gas-phase oxygen transfer Rh(hfac)(CO) + N2O → RhO(hfac)(CO) + N2, hfac: hexafluoroacetylacetonate; ωB97M-V//ωB97X-D3(BJ) (remark: this method missed its lab check on transition metals' reaction enthalpies); enthalpy of reaction at 298 K: -143.6 kJ mol⁻¹; ΔrG(100 °C, 1 bar): -146.1 kJ mol⁻¹; ΔrG(200 °C, 1 bar): -146.8 kJ mol⁻¹; ΔrG(300 °C, 1 bar): -147.6 kJ mol⁻¹; ΔrG(400 °C, 1 bar): -148.4 kJ mol⁻¹
amorphous InGaZnO_x (In/Ga/Zn molar ratio 1/4/1), In atom (neighbours O at 2.05, 2.07, 2.12, 2.33 and 2.44 Å; nearest metal Zn at 3.07 Å), sample 7, generated by quenching, no defect introduced; r2SCAN ΔSCF (remark: not checked against measurements; a learned potential made the glass); In 3d XPS binding energy shift vs. the mean over In atoms in the defect-free film: 0.64 eV
monoclinic ZrO2 (P21/c), F on O's site next to interstitial F, charge +1, spin 1/2, on the O site with 3 Zr at a mean 2.09 Å, about C1 symmetry, nucleus: Zr with 7 O at 2.06 to 2.27 Å, 2.16 Å from the atom with the most spin; PBEsol on HSE06 geometries (remark: the isotropic part lacks core polarization); ⁹¹Zr anisotropic hyperfine coupling constant b (A∥ = a + 2b): -0.42 MHz
amorphous InGaZnO_x (In/Ga/Zn molar ratio 3/2/1), Ga atom (neighbours O at 1.82, 1.82, 1.85 and 1.87 Å; nearest metal Ga at 3.15 Å), sample 6, generated by quenching, no defect introduced; r²SCAN (remark: not checked against measurements; a learned potential made the glass); initial-state chemical shift of the Ga 1s binding energy from its mean in the defect-free film: -0.24 eV
cubic SrTiO3 (Pm-3m) with H at 4.17% of the O positions and a dopant density of 2.1 × 10²¹ /cm³, neutral dopants on a regular lattice, r2SCAN cell of the dopant-free crystal, SOC off; LAK on r2SCAN geometries (remark: not checked against measurements); shift of the valence band maximum on doping, referenced to the host atomic cores: -0.080 eV; remaining spectral weight at the top of the valence band: 80 %; H contribution to the valence band maximum: 0.0 %; ΔE_CBM (doped minus undoped, host cores aligned): 0.160 eV; remaining spectral weight at the bottom of the conduction band: 99 %; H contribution to the conduction band minimum: 0.0 %
perovskite CaTiO3 with 1 Na for Ca and 1 Nb for Ti in 8 formula units, one quasi-random cell, stress-free, space group P1; DD-PBE0 on r2SCAN+rVV10 geometries (remark: not checked against measurements); calculated Eg: 3.93 eV
amorphous In-Ga oxide (In:Ga = 1:2), O atom (bonded to 1 In and 3 Ga at 1.85 to 2.46 Å), defect-free, quenched sample 5; HSE06 on r2SCAN geometries (remark: such values missed their lab check; a learned potential made the glass; the sign means little, as η is near 1); ¹⁷O quadrupolar coupling constant C_Q: -4.33 MHz
aqueous cleavage of the Si-Si bond of Si(OH)-Si at a corner of a ten-atom silicon cage capped with H, as on a (111) face (a cluster model of silicon), by HF2⁻ with NH4⁺, associative reaction path, 1 M etchant as a preformed complex, 3 added explicit waters; ωB97M-V/SMD//B3LYP-D4 (remark: this method missed its lab check; no saddle was found, so a constrained structure stands in for it); TS2 electronic energy relative to separated reactants (Si-Si bond breaking, H transfer): 8.2 kJ mol⁻¹
N dangling bond backed by two Si and one Al, with the N replaced by Se, near the Si3N4/polar Al0.25Ga0.75N interfaces, within amorphous Si3N4, 1.1 Å from interface 1 (Al0.25Ga0.75N (0001), metal face, against Si3N4); HISS (remark: one site in one model; shallow levels aren't counted; the defect moves or rebonds away from this site; the carrier is trapped on other atoms nearby); q(EF = E_VBM), Al0.25Ga0.75N: 2 e; charge state with the lowest formation energy for EF at the CBM of Al0.25Ga0.75N: 0.00 e
BN (F-43m), Be migration by the interstitial mechanism, path: the lowest for long-range travel, charge +2; HSE06 (remark: not checked against measurements); migration energy ΔEm: 1.97 eV; migration volume (positive if pressure raises the barrier): 0.9 Å3; rate of change of the diffusion barrier with equibiaxial tensile strain in the (001) plane: -35 meV/%; lower limit over orientations of the slope of hopping barrier versus tensile strain, uniaxial loading along [110]: -52 meV/%; largest (most positive) strain coefficient of the migration energy among orientations, under uniaxial tension along [110]: 17 meV/%
InGaZnO4, primary knock-on oxygen atom, layered Ga/Zn-ordered phase, axes b < a < c, first shell 2 Ga and 2 Zn, N = 182, 0 K, initial velocity along [0.08 1 0.03], 40° from the nearest neighbour bond, O atom 3.2 Å along the track at 0.6 Å impact parameter, one trajectory, recoil energy 17.2 eV; PBEsol on r2SCAN geometries (remark: not checked against measurements; may be off, as a trajectory didn't conserve energy well; may depend on the k-points and the cell's size); trajectory maximum of E_pot − E_pot(perfect crystal): 11.51 eV
parallel WSi2N4 bilayer sliding from AbBcBbA BcCaCcB to AbBcBbA CaAbAaC stacking, anion sites in capitals, lowest plane first, at a biaxial strain of -4%; optB86b-vdW (remark: not checked against measurements); Frenkel-Kontorova shear soliton energy: 1.447 eV/nm; EDW (tensile wall, FK model): 2.508 eV/nm; FK-model width of a tensile domain boundary: 15.04 nm
HfZrO4 (Pc), Al on Zr's site next to F on O's site, polar orthorhombic phase, Hf and Zr in alternate (001) planes, charge -1, spin 1/2, on the O site with 1 Hf and 2 Zr at a mean 2.11 Å, about C1 symmetry, nucleus: Zr with 7 O at 2.06 to 2.29 Å, 3.49 Å from the atom with the most spin; HSE06 (remark: not checked against measurements); e²qQ/h (⁹¹Zr): -18.9 MHz; asymmetry parameter η: 0.80
amorphous InGaZnO_x (In/Ga/Zn molar ratio 4/1/1), In atom (bonded to 4 O at 2.06 to 2.09 Å), sample 7, generated by quenching, no defect introduced; HSE06 on r2SCAN geometries (remark: such values missed their lab check, which had only other elements; a learned potential made the glass); ¹¹⁵In C_Q: -176 MHz
amorphous In-Zn oxide (In:Zn = 2:1), Zn atom (bonded to 4 O; 2.44 Å from the defect) at interstitial H (charge +1; as a hydroxyl; nearest metals Zn at 2.4 Å, In at 2.5 Å, Zn at 2.5 Å, In at 2.9 Å and Zn at 3.1 Å); LAK on r2SCAN geometries (remark: such values missed their lab check; a learned potential made the glass); QCC C_Q for Zn-67: 16.9 MHz
Si3H8 adsorbed on Ni/Si-terminated NiSi(111) precovered with 2.6 PF3 per nm², 1.16 nm² cell; rev-vdW-DF2 (remark: an adsorbed state may be short-lived); net Bader charge of the adsorbate: 0.09 e; work function shift upon adsorption: -0.40 eV; harmonic ν_max of the adsorbate: 2181 cm^-1
amorphous SiO2 on amorphous InGaZnO4 (model 2), O atom (bonded to 1 O at 1.19 Å; 2.4 Å from the defect's centre; 2.4 Å into the amorphous InGaZnO4 from the interface) at a Ga vacancy with added H (charge +2; spin moment 2 μB; 2.2 Å into the amorphous InGaZnO4 from the interface) in a stack; HSE06 (remark: one small model of the interface; includes a wider rearrangement of the stack; atoms move off their sites); ground-state IAO charge of O: 0.01 e
amorphous SiO2 with 4.1 OH per nm², band of the symmetric Si-Cl stretch of Cl bonded to Si (one mode per cell) at the reacting site before the step O-SiHCl2* + H2O → O-SiHCl(OH)* + HCl (earlier: SiHCl3 binds at O-H and loses Cl as HCl), 1.5 nm² cell; r2SCAN+rVV10 (remark: one small patch, and a learned potential made the glass); mean bond distance of the stretching bonds: 2.051 Å; Cartesian interatomic force constant along the bond: 14.2 eV/Å²
Ge(100)-(2×1) with every dimer capped by one OH and one H, the OH groups aligned on one side of the row, Cl atom (in Cl5Si2; bonded to Si; one of 5 alike) of the adsorbed product of the step O-H* + Si2Cl6 → O-Si(SiCl3)Cl2* + HCl (SiCl3 = trichlorosilyl), θ = 0.78 nm⁻²; r2SCAN ΔSCF on r2SCAN+rVV10 geometries (remark: not checked against measurements; the product may have lower forms); Cl 2p3/2 binding energy shift relative to Cl bonded to Si in gas-phase Si2Cl6: -1.15 eV; Cl 2p3/2 BE shift, initial-state part (reference: Cl bonded to Si in gas-phase Si2Cl6): -0.20 eV; electronic relaxation part of the chlorine 2p3/2 XPS shift, referenced to Cl attached to Si in Si2Cl6 vapour: -0.95 eV
zinc-blende ZnS(110) with 1 ML of H2S (one per surface Zn), one-third dissociated into SH and H, band of the wag of SH2 bonded to Zn (mixed with the rock of SH2 bonded to Zn; the lower in wavenumber of 2 such; one mode per cell) at the reacting site after the step S-H* + SiMe3(NMe2) → S-SiMe3* + HNMe2, supercell cross-section 1.2 nm²; r2SCAN+rVV10 (remark: the product may have lower forms); vibrational frequency in the harmonic approximation: 497 cm^-1; harmonic wavenumber ν̃ of the deuterated analogue (D instead of H): 360 cm^-1
gaseous ZrMeCl, name: chloro(methyl)zirconium; binary-encounter-Bethe (BEB) theory on G0W0 levels//ωB97X-D3(BJ) (remark: not checked against measurements; a ground state's spin is unsure); total electron ionization cross section at 50 eV: 12.9 Å²; total electron ionization cross section at 70 eV: 13.1 Å²; total electron ionization cross section at 100 eV: 12.3 Å²; total electron ionization cross section at 200 eV: 9.36 Å²; total electron ionization cross section at 500 eV: 5.32 Å²; total electron ionization cross section at 1000 eV: 3.18 Å²
IrSi (Pnma, #62), K_Si defect; r²SCAN; partial charge on potassium from Bader analysis: 0.59 e; μ(K): 0 Bohr magnetons; V_rel: 14.5 Å3; shortest K-Ir interatomic distance: 2.68 Å; shortest K-Si interatomic distance: 2.94 Å
Ta2AlC (P63/mmc), V on Ta's site; RPBE on r2SCAN geometries (remark: not checked against measurements); V impurity formation energy, referenced to bulk V and bulk Ta: 0.17 eV
gaseous MoF5(NiPr2), name: (diisopropylamido)pentafluoromolybdenum; ωB97M-V//ωB97X-D3(BJ) (remark: not checked against measurements; the ion is at best metastable); adiabatic IE: 9.05 eV